{"compound": "TlPr₂CuO₆", "space_group": "P2₁/c", "method": "r²SCAN", "remark": "4f levels left out", "calculated energy band gap [eV]": 0.5}
{"compound": "OsSiSe", "space_group": "P21/c", "method": "HSE", "calculated energy band gap [eV]": 1.3}
{"compound": "CsK₂CrO₄", "space_group": "I4̄2m", "method": "r²SCAN+U", "calculated energy band gap [eV]": 0.5}
{"compound": "Cu₂HgSiS₄", "space_group": "I4̄", "method": "r²SCAN+rVV10", "calculated energy band gap [eV]": 1.1}
{"compound": "NiSBr", "space_group": "Pmmn", "method": "r²SCAN+rVV10", "calculated energy band gap [eV]": 0.0}
{"compound": "Na7Re2N7", "space_group": "P-1", "method": "HSE", "calculated energy band gap [eV]": 2.5}
{"compound": "CaBe2N2", "space_group": "I4/mcm", "method": "HSE", "calculated energy band gap [eV]": 3.7}
{"compound": "PtGa2MoO6", "space_group": "Cmmm", "method": "r²SCAN", "calculated energy band gap [eV]": 0.0}
{"compound": "LuPt₂Cd", "space_group": "Fm3̄m", "method": "r²SCAN", "calculated energy band gap [eV]": 0.0}
{"compound": "CsLaO₂", "space_group": "P6₃/mmc", "method": "HSE", "calculated energy band gap [eV]": 4.3}
{"compound": "Os₃Si₄As₃", "space_group": "Im3̄m", "method": "HSE", "calculated energy band gap [eV]": 1.0}
{"compound": "CeLuPaO₆", "space_group": "Cmcm", "method": "HSE", "calculated energy band gap [eV]": 3.5}